Simulation summary

Task: estimate the r²SCAN+rVV10 result for monoclinic SrPb2SnBr8 (space group P2/m).
Answer: mean electron effective mass 0.69 m_e